Relaxed structures from a DFT study of Al(C2H5)F2 adsorbed on Al-terminated D023-ZrAl3(110)

They can include metastable forms and reference structures, such as a clean host or a free molecule. Learned potentials proposed many of the starting structures, and made any amorphous part.

A slab (Al67C2F2H5Zr18), relaxed in rev-vdW-DF2 with the first 48 atoms held:
94
Lattice="12.1265 0 0 -0.2084 12.1247 0 0 0 25" pbc="T T F"
Al 6.063 0 6
Al 0.993 1.01 6
Al 8.05 2.021 6
Al 2.979 3.031 6
Al 10.036 4.042 6
Al 4.966 5.052 6
Al -0.104 6.062 6
Al 6.952 7.073 6
Al 1.882 8.083 6
Al 8.938 9.094 6
Al 3.869 10.104 6
Al 10.925 11.114 6
Al 3.529 0.505 7.417
Zr 10.662 1.439 7.417
Zr 5.437 2.602 7.417
Al 0.444 3.537 7.417
Al 7.502 4.546 7.417
Zr 2.508 5.481 7.417
Zr 9.41 6.644 7.417
Al 4.416 7.579 7.417
Al 11.474 8.588 7.417
Zr 6.481 9.523 7.417
Zr 1.256 10.685 7.417
Al 8.389 11.62 7.417
Al 6.063 0 8.834
Al 0.993 1.01 8.834
Al 8.05 2.021 8.834
Al 2.979 3.031 8.834
Al 10.036 4.042 8.834
Al 4.966 5.052 8.834
Al -0.104 6.062 8.834
Al 6.952 7.073 8.834
Al 1.882 8.083 8.834
Al 8.938 9.094 8.834
Al 3.869 10.104 8.834
Al 10.925 11.114 8.834
Zr 3.451 0.581 10.25
Al 10.584 1.516 10.25
Al 5.515 2.525 10.25
Zr 0.522 3.46 10.25
Zr 7.423 4.623 10.25
Al 2.43 5.558 10.25
Al 9.488 6.567 10.25
Zr 4.495 7.502 10.25
Zr 11.396 8.665 10.25
Al 6.403 9.599 10.25
Al 1.334 10.608 10.25
Zr 8.467 11.543 10.25
Al 6.059 0.004 11.578
Al 8.053 2.023 11.586
Al 10.035 4.035 11.583
Al -0.1 6.061 11.576
Al 1.884 8.087 11.628
Al 3.871 10.099 11.559
Al 1.004 1.028 11.712
Al 2.967 3.027 11.719
Al 4.973 5.073 11.726
Al 6.93 7.054 11.722
Al 8.939 9.094 11.697
Al 10.915 11.098 11.717
Zr 5.454 2.606 13.043
Zr 9.411 6.62 13.035
Zr 6.467 9.534 13.046
Zr 1.286 10.692 13.047
Zr 10.666 1.428 13.071
Zr 2.488 5.499 13.063
Al 11.418 8.644 13.335
Al 3.481 0.598 13.362
Al 0.501 3.481 13.398
Al 7.433 4.61 13.421
Al 4.436 7.548 13.445
Al 8.478 11.531 13.482
Al 6.077 0.012 14.221
Al 8.055 2.016 14.238
Al 10.03 4.026 14.235
Al 12.003 6.037 14.218
Al 3.885 10.154 14.187
Al 1.822 8.062 14.394
Al 1.003 1.035 14.508
Al 2.974 3.029 14.535
Al 4.967 5.076 14.546
Al 6.929 7.062 14.539
Al 8.93 9.047 14.484
Al 10.95 11.092 14.639
Al 1.239 10.444 15.99
F 1.483 8.607 16.171
F 11.537 10.587 16.355
H 4.024 0.148 16.713
H 4.161 10.642 17.326
C 3.574 11.557 17.517
C 2.069 11.272 17.575
H 1.729 0.084 17.786
H 1.84 10.601 18.425
H 3.958 11.989 18.456

A slab (Al67C2F2H5Zr18), relaxed in rev-vdW-DF2 with the first 48 atoms held:
94
Lattice="12.1265 0 0 -0.2084 12.1247 0 0 0 25" pbc="T T F"
Al 6.063 0 6
Al 0.993 1.01 6
Al 8.05 2.021 6
Al 2.979 3.031 6
Al 10.036 4.042 6
Al 4.966 5.052 6
Al -0.104 6.062 6
Al 6.952 7.073 6
Al 1.882 8.083 6
Al 8.938 9.094 6
Al 3.869 10.104 6
Al 10.925 11.114 6
Al 3.529 0.505 7.417
Zr 10.662 1.439 7.417
Zr 5.437 2.602 7.417
Al 0.444 3.537 7.417
Al 7.502 4.546 7.417
Zr 2.508 5.481 7.417
Zr 9.41 6.644 7.417
Al 4.416 7.579 7.417
Al 11.474 8.588 7.417
Zr 6.481 9.523 7.417
Zr 1.256 10.685 7.417
Al 8.389 11.62 7.417
Al 6.063 0 8.834
Al 0.993 1.01 8.834
Al 8.05 2.021 8.834
Al 2.979 3.031 8.834
Al 10.036 4.042 8.834
Al 4.966 5.052 8.834
Al -0.104 6.062 8.834
Al 6.952 7.073 8.834
Al 1.882 8.083 8.834
Al 8.938 9.094 8.834
Al 3.869 10.104 8.834
Al 10.925 11.114 8.834
Zr 3.451 0.581 10.25
Al 10.584 1.516 10.25
Al 5.515 2.525 10.25
Zr 0.522 3.46 10.25
Zr 7.423 4.623 10.25
Al 2.43 5.558 10.25
Al 9.488 6.567 10.25
Zr 4.495 7.502 10.25
Zr 11.396 8.665 10.25
Al 6.403 9.599 10.25
Al 1.334 10.608 10.25
Zr 8.467 11.543 10.25
Al 6.064 0.003 11.586
Al 8.046 2.019 11.586
Al 10.039 4.041 11.585
Al -0.101 6.066 11.569
Al 1.88 8.08 11.575
Al 3.868 10.1 11.587
Al 0.993 1.008 11.699
Al 2.965 3.02 11.713
Al 4.976 5.065 11.71
Al 6.955 7.074 11.696
Al 8.96 9.113 11.723
Al 10.907 11.094 11.723
Zr 10.639 1.442 13.039
Zr 9.436 6.633 13.04
Zr 6.479 9.546 13.039
Zr 1.267 10.661 13.045
Zr 5.43 2.608 13.063
Zr 2.511 5.48 13.089
Al 3.458 0.562 13.441
Al 0.518 3.443 13.386
Al 7.447 4.614 13.43
Al 4.514 7.506 13.382
Al 11.424 8.636 13.425
Al 8.451 11.56 13.412
Al 6.06 0.013 14.239
Al 8.036 2.023 14.239
Al 10.038 4.034 14.233
Al 12.02 6.033 14.211
Al 1.913 8.086 14.214
Al 3.878 10.101 14.236
Al 0.961 0.977 14.483
Al 6.99 7.105 14.476
Al 8.96 9.108 14.542
Al 10.908 11.094 14.543
Al 2.977 2.978 14.61
Al 5.03 5.051 14.598
Al 2.693 5.346 16.058
F 2.651 3.505 16.381
F 4.53 5.37 16.376
H 11.992 6.712 16.782
H -0.067 5.159 17.641
C 0.319 6.191 17.649
C 1.85 6.233 17.6
H 2.202 7.28 17.639
H 2.271 5.744 18.498
H -0.09 6.687 18.544

A slab (Al67C2F2H5Zr18), relaxed in rev-vdW-DF2 with the first 48 atoms held:
94
Lattice="12.1265 0 0 -0.2084 12.1247 0 0 0 25" pbc="T T F"
Al 6.063 0 6
Al 0.993 1.01 6
Al 8.05 2.021 6
Al 2.979 3.031 6
Al 10.036 4.042 6
Al 4.966 5.052 6
Al -0.104 6.062 6
Al 6.952 7.073 6
Al 1.882 8.083 6
Al 8.938 9.094 6
Al 3.869 10.104 6
Al 10.925 11.114 6
Al 3.529 0.505 7.417
Zr 10.662 1.439 7.417
Zr 5.437 2.602 7.417
Al 0.444 3.537 7.417
Al 7.502 4.546 7.417
Zr 2.508 5.481 7.417
Zr 9.41 6.644 7.417
Al 4.416 7.579 7.417
Al 11.474 8.588 7.417
Zr 6.481 9.523 7.417
Zr 1.256 10.685 7.417
Al 8.389 11.62 7.417
Al 6.063 0 8.834
Al 0.993 1.01 8.834
Al 8.05 2.021 8.834
Al 2.979 3.031 8.834
Al 10.036 4.042 8.834
Al 4.966 5.052 8.834
Al -0.104 6.062 8.834
Al 6.952 7.073 8.834
Al 1.882 8.083 8.834
Al 8.938 9.094 8.834
Al 3.869 10.104 8.834
Al 10.925 11.114 8.834
Zr 3.451 0.581 10.25
Al 10.584 1.516 10.25
Al 5.515 2.525 10.25
Zr 0.522 3.46 10.25
Zr 7.423 4.623 10.25
Al 2.43 5.558 10.25
Al 9.488 6.567 10.25
Zr 4.495 7.502 10.25
Zr 11.396 8.665 10.25
Al 6.403 9.599 10.25
Al 1.334 10.608 10.25
Zr 8.467 11.543 10.25
Al 6.063 0.001 11.575
Al 8.052 2.023 11.582
Al 10.033 4.039 11.582
Al 12.02 6.064 11.572
Al 1.886 8.083 11.604
Al 3.869 10.1 11.608
Al 1.009 1.017 11.71
Al 2.969 3.02 11.714
Al 4.976 5.072 11.721
Al 6.933 7.063 11.722
Al 8.95 9.106 11.718
Al 10.916 11.095 11.718
Zr 5.451 2.608 13.044
Zr 2.489 5.483 13.046
Zr 9.404 6.631 13.044
Zr 6.479 9.542 13.05
Zr 10.669 1.432 13.055
Zr 1.278 10.664 13.066
Al 3.497 0.56 13.358
Al 0.512 3.461 13.417
Al 7.427 4.62 13.434
Al 4.418 7.578 13.416
Al 11.416 8.623 13.359
Al 8.463 11.556 13.406
Al 6.111 0.027 14.215
Al 8.06 2.028 14.234
Al 10.028 4.032 14.233
Al 11.995 6.013 14.21
Al 1.807 7.997 14.343
Al 3.946 10.183 14.352
Al 1.007 1.003 14.525
Al 2.982 3.017 14.529
Al 4.955 5.09 14.539
Al 6.914 7.082 14.54
Al 8.956 9.097 14.541
Al 10.924 11.103 14.54
Al 1.616 10.292 15.995
F 1.638 8.439 16.15
F 3.474 10.345 16.155
H 0.767 0.949 17.202
C 0.91 10.961 17.707
H -0.159 10.693 17.792
H 2.364 0.635 17.908
C 1.304 0.338 17.955
H 1.425 10.382 18.496
H 0.915 0.658 18.936

A slab (Al67C2F2H5Zr18), relaxed in rev-vdW-DF2 with the first 48 atoms held:
94
Lattice="12.1265 0 0 -0.2084 12.1247 0 0 0 25" pbc="T T F"
Al 6.063 0 6
Al 0.993 1.01 6
Al 8.05 2.021 6
Al 2.979 3.031 6
Al 10.036 4.042 6
Al 4.966 5.052 6
Al -0.104 6.062 6
Al 6.952 7.073 6
Al 1.882 8.083 6
Al 8.938 9.094 6
Al 3.869 10.104 6
Al 10.925 11.114 6
Al 3.529 0.505 7.417
Zr 10.662 1.439 7.417
Zr 5.437 2.602 7.417
Al 0.444 3.537 7.417
Al 7.502 4.546 7.417
Zr 2.508 5.481 7.417
Zr 9.41 6.644 7.417
Al 4.416 7.579 7.417
Al 11.474 8.588 7.417
Zr 6.481 9.523 7.417
Zr 1.256 10.685 7.417
Al 8.389 11.62 7.417
Al 6.063 0 8.834
Al 0.993 1.01 8.834
Al 8.05 2.021 8.834
Al 2.979 3.031 8.834
Al 10.036 4.042 8.834
Al 4.966 5.052 8.834
Al -0.104 6.062 8.834
Al 6.952 7.073 8.834
Al 1.882 8.083 8.834
Al 8.938 9.094 8.834
Al 3.869 10.104 8.834
Al 10.925 11.114 8.834
Zr 3.451 0.581 10.25
Al 10.584 1.516 10.25
Al 5.515 2.525 10.25
Zr 0.522 3.46 10.25
Zr 7.423 4.623 10.25
Al 2.43 5.558 10.25
Al 9.488 6.567 10.25
Zr 4.495 7.502 10.25
Zr 11.396 8.665 10.25
Al 6.403 9.599 10.25
Al 1.334 10.608 10.25
Zr 8.467 11.543 10.25
Al 6.065 0.004 11.622
Al 8.054 2.016 11.564
Al 10.032 4.044 11.586
Al -0.101 6.065 11.585
Al 1.881 8.077 11.583
Al 3.871 10.103 11.572
Al 0.995 1.012 11.701
Al 2.968 3.012 11.721
Al 4.974 5.067 11.704
Al 6.943 7.071 11.71
Al 8.947 9.116 11.725
Al 10.903 11.097 11.722
Zr 5.469 2.607 13.046
Zr 9.427 6.647 13.042
Zr 1.257 10.662 13.036
Zr 10.651 1.45 13.051
Zr 2.511 5.467 13.072
Zr 6.46 9.541 13.057
Al 3.472 0.562 13.338
Al 7.454 4.639 13.359
Al 4.473 7.52 13.4
Al 11.406 8.651 13.42
Al 8.41 11.589 13.444
Al 0.535 3.448 13.492
Al 8.067 2.071 14.195
Al 10.045 4.054 14.235
Al -0.1 6.056 14.239
Al 1.875 8.066 14.235
Al 3.845 10.073 14.213
Al 5.792 12.088 14.381
Al 0.993 0.968 14.494
Al 4.975 5.072 14.489
Al 6.95 7.08 14.511
Al 8.94 9.117 14.544
Al 10.903 11.101 14.54
Al 3.019 3.007 14.658
Al 5.473 2.321 15.981
F 5.636 0.473 16.154
F 3.659 2.537 16.375
H 7.384 4.821 16.797
C 6.488 2.966 17.544
H 7.439 2.402 17.572
C 6.775 4.468 17.647
H 5.847 5.065 17.649
H 5.922 2.623 18.431
H 7.324 4.729 18.567
